crystal	system	functional	remark	result
bare (111)-oriented platinum surface	ordered monolayer of the phosphonic acid C11H23O3P (R-PO(OH)2 → RPO3H* + ½ H2, R = undec-10-enyl), 4.28 molecules per square nanometre, with 2 in the computational cell	optB88-vdW on rev-vdW-DF2 geometries	this kind of calculation missed its lab check; such changes were mostly too negative; noisy by about 0.05 eV	ΔWF upon coating -1.85 eV
clean (001) surface of monoclinic ZrO2	ordered monolayer of the alcohol C10H5F17O (R-OH → RO* + H*, R = 1H,1H,2H,2H-perfluorodecyl, H* on a surface anion), 1.86 molecules per square nanometre, with 1 in the computational cell	r²SCAN+rVV10 on rev-vdW-DF2 geometries	this kind of calculation missed its lab check; such changes were mostly too negative; the surface may rebuild to a lower form; the reference surface relaxed to a lower form	work function shift ΔΦ on coating (vacuum-level step, excluding band bending) -0.71 eV
bare rutile TiO2(110)	ordered monolayer of the carboxylic acid C7HF5O2 (R-COOH → RCOO* + H*, R = pentafluorophenyl, H* on a surface anion), 3.49 molecules per nm², 2 per cell	optB88-vdW on rev-vdW-DF2 geometries	this kind of calculation missed its lab check; sensitive to the slab's thickness; such changes were mostly too negative	work function shift ΔΦ on coating (vacuum-level step, excluding band bending) 0.09 eV
clean RuAl(110) surface	ordered monolayer of the alcohol C10H5F17O (R-OH → RO* + ½ H2, R = 1H,1H,2H,2H-perfluorodecyl), 2.28 molecules per square nanometre, with 2 in the computational cell	BEEF-vdW on rev-vdW-DF2 geometries	this kind of calculation missed its lab check; r2SCAN+rVV10's magnetism here may be an artefact; such changes were mostly too negative	ΔWF upon coating -0.72 eV
bare (110)-oriented tantalum surface	ordered monolayer of the carboxylic acid C13H26O2 (R-COOH → RCOO* + ½ H2, R = dodecyl), 5.21 molecules per square nanometre, with 2 in the computational cell	optB88-vdW on rev-vdW-DF2 geometries	this kind of calculation missed its lab check; such changes were mostly too negative; noisy by about 0.05 eV; a carboxylate has bent over, and binds through its carbon too	ΔWF upon coating -1.23 eV
clean (001) surface of monoclinic HfO2	ordered monolayer of the thiol C6HF5S (R-SH → RS* + H*, R = pentafluorophenyl, H* on a surface anion), 3.79 molecules per square nanometre, with 2 in the computational cell	r²SCAN+rVV10 on rev-vdW-DF2 geometries	this kind of calculation missed its lab check; such changes were mostly too negative; the surface may rebuild to a lower form	work function shift ΔΦ on coating (vacuum-level step, excluding band bending) 0.53 eV
clean rutile GeO2 (110) surface	ordered monolayer of the sulfonic acid C10H5F17O3S (R-SO3H → RSO3* + H*, R = 1H,1H,2H,2H-perfluorodecyl, H* on a surface anion), 2.24 molecules per square nanometre, with 2 in the computational cell	BEEF-vdW on rev-vdW-DF2 geometries	this kind of calculation missed its lab check; sensitive to the slab's thickness; such changes were mostly too negative	work function shift ΔΦ on coating (vacuum-level step, excluding band bending) -0.84 eV
clean AlN(10-10) surface	ordered monolayer of the phosphonic acid C12H24F3O3P (R-PO(OH)2 → RPO3H* + H*, R = 12,12,12-trifluorododecyl, H* on a surface anion), 2.59 molecules per square nanometre, with 2 in the computational cell	rev-vdW-DF2	this kind of calculation missed its lab check; such changes were mostly too negative; protons moved, so the layer isn't quite the equation's product	work function shift ΔΦ on coating (vacuum-level step, excluding band bending) 1.47 eV
bare (111)-oriented nickel surface	ordered monolayer of the phosphonic acid C12H11O3P (R-PO(OH)2 → RPO3H* + ½ H2, R = biphenyl-4-yl), 4.81 molecules per square nanometre, with 2 in the computational cell	BEEF-vdW on rev-vdW-DF2 geometries	this kind of calculation missed its lab check; such changes were mostly too negative	ΔWF upon coating -1.42 eV
bare (110)-oriented niobium surface	ordered monolayer of the carboxylic acid C7H6O2 (R-COOH → RCOO* + ½ H2, R = phenyl), 5.21 molecules per square nanometre, with 2 in the computational cell	rev-vdW-DF2	this kind of calculation missed its lab check; such changes were mostly too negative; a carboxylate has bent over, and binds through its carbon too	ΔWF upon coating -1.06 eV
hydroxylated rutile SnO2(110), with 4.7 terminal OH and 4.7 bridging OH per nm²	ordered monolayer of the silanetriol C12H28O3Si (O-H* + R-Si(OH)3 → O-Si(OH)2R* + H2O, R = dodecyl), 4.66 molecules per square nanometre, with 2 in the computational cell	BEEF-vdW on rev-vdW-DF2 geometries	this kind of calculation missed its lab check; sensitive to the slab's thickness; such changes were mostly too negative; the silanes aren't cross-linked; includes a rearrangement of the surface	work function shift ΔΦ on coating (vacuum-level step, excluding band bending) 0.08 eV
bare (110)-oriented tungsten surface	ordered monolayer of the phosphonic acid C11H23O3P (R-PO(OH)2 → RPO3H* + ½ H2, R = undec-10-enyl), 4.72 molecules per square nanometre, with 1 in the computational cell	optB88-vdW on rev-vdW-DF2 geometries	this kind of calculation missed its lab check; such changes were mostly too negative; noisy by about 0.05 eV	ΔWF upon coating -2.74 eV
bare tetragonal SrTiO3(001), SrO-ended	ordered monolayer of the alcohol C18H38O (R-OH → RO* + H*, R = octadecyl, H* on a surface anion), 4.95 molecules per square nanometre, with 3 in the computational cell	r²SCAN+rVV10 on rev-vdW-DF2 geometries	this kind of calculation missed its lab check; such changes were mostly too negative	work function shift ΔΦ on coating (vacuum-level step, excluding band bending) 2.01 eV
bare (0001)-oriented titanium surface	ordered monolayer of the thiol C4H10S (R-SH → RS* + ½ H2, R = butyl), 3.85 molecules per square nanometre, with 2 in the computational cell	rev-vdW-DF2	this kind of calculation missed its lab check; r2SCAN+rVV10's magnetism here may be an artefact; such changes were mostly too negative; without spin, though the layer may be magnetic	ΔWF upon coating -1.65 eV
bare CoSi2(111), ending in a Si-Co-Si trilayer	ordered monolayer of the carboxylic acid C9H18O2 (R-COOH → RCOO* + ½ H2, R = octyl), 4.1 molecules per square nanometre, with 2 in the computational cell	r²SCAN+rVV10 on rev-vdW-DF2 geometries	this kind of calculation missed its lab check; such changes were mostly too negative	ΔWF upon coating -2.85 eV
bare (111)-oriented aluminum surface	ordered monolayer of the sulfonic acid C8H18O3S (R-SO3H → RSO3* + ½ H2, R = octyl), 4.15 molecules per square nanometre, with 2 in the computational cell	r²SCAN+rVV10 on rev-vdW-DF2 geometries	this kind of calculation missed its lab check; such changes were mostly too negative; a thicker slab binds a little more weakly	ΔWF upon coating -0.93 eV
bare (111)-oriented gold surface	ordered monolayer of the phosphonic acid C6H6F9O3P (R-PO(OH)2 → RPO3H* + ½ H2, R = 1H,1H,2H,2H-perfluorohexyl), 2.29 molecules per square nanometre, with 1 in the computational cell	r²SCAN+rVV10 on rev-vdW-DF2 geometries	this kind of calculation missed its lab check; such changes were mostly too negative; without the herringbone reconstruction	ΔWF upon coating 0.76 eV
bare wurtzite ZnO(10-10)	ordered monolayer of the thiol C6HF5S (R-SH → RS* + H*, R = pentafluorophenyl, H* on a surface anion), 2.39 molecules per nm², 2 per cell	r²SCAN+rVV10 on rev-vdW-DF2 geometries	this kind of calculation missed its lab check; such changes were mostly too negative	work function shift ΔΦ on coating (vacuum-level step, excluding band bending) 0.30 eV
bare Ru(0001)	ordered monolayer of the carboxylic acid C7H5F9O2 (R-COOH → RCOO* + ½ H2, R = 1H,1H,2H,2H-perfluorohexyl), 3.17 molecules per nm², 2 per cell	optB88-vdW on rev-vdW-DF2 geometries	this kind of calculation missed its lab check; such changes were mostly too negative; noisy by about 0.05 eV	ΔWF upon coating 0.59 eV
bare NiAl(110)	ordered monolayer of the thiol C7H8S (R-SH → RS* + ½ H2, R = benzyl), 3.46 molecules per nm², 2 per cell	rev-vdW-DF2	this kind of calculation missed its lab check; such changes were mostly too negative	ΔWF upon coating -1.01 eV
Ge(111), with one H on each top Ge atom	ordered monolayer of the alkyne C6H10 (Ge-H* + R-C≡CH → Ge-CH=CHR*, R = butyl), 4.81 molecules per nm², 2 per cell	rev-vdW-DF2	this kind of calculation missed its lab check; such changes were mostly too negative	work function shift ΔΦ on coating (vacuum-level step, excluding band bending) -1.07 eV
4H-SiC(0001) with one OH on every top-layer Si atom	ordered monolayer of the aminosilane C10H16F9NSi (O-H* + R-SiMe2(NMe2) → O-SiMe2R* + HNMe2, R = 1H,1H,2H,2H-perfluorohexyl), 2.44 molecules per square nanometre, with 1 in the computational cell	optB88-vdW on rev-vdW-DF2 geometries	this kind of calculation missed its lab check; on the hexagonally stacked one of this polytype's two terraces; such changes were mostly too negative; the uncoated slab has two close forms, which differ in work function	work function shift ΔΦ on coating (vacuum-level step, excluding band bending) 0.92 eV
bare (110)-oriented molybdenum surface	ordered monolayer of the carboxylic acid C12H25NO2 (R-COOH → RCOO* + ½ H2, R = 11-aminoundecyl), 3.58 molecules per square nanometre, with 1 in the computational cell	r²SCAN+rVV10 on rev-vdW-DF2 geometries	this kind of calculation missed its lab check; such changes were mostly too negative; a carboxylate has bent over, and binds through its carbon too	ΔWF upon coating -1.85 eV
bare Cu(100)	ordered monolayer of the phosphonic acid C12H24F3O3P (R-PO(OH)2 → RPO3H* + ½ H2, R = 12,12,12-trifluorododecyl), 3.16 molecules per nm², 1 per cell	r²SCAN+rVV10 on rev-vdW-DF2 geometries	this kind of calculation missed its lab check; such changes were mostly too negative	ΔWF upon coating -0.55 eV